Computed values

1. ordered PbSnSe0.5Te0.25S1.25 in Pm, #6: PBEsol avg. distance from Te to its 6 NNs 3.104 angstrom, avg. distance from S to its 6 NNs 2.937 angstrom
2. ordered MgTe0.5S2.5 in C2/c, #15: r2SCAN avg. distance from Te to its 6 NNs 2.721 angstrom